Simulation summary

ZrBi (001) in No. 198, t_film = 11.5 Å / HSE06 / average DOS within approximately ±0.4 eV of the Fermi level: 0.478 states/eV per atom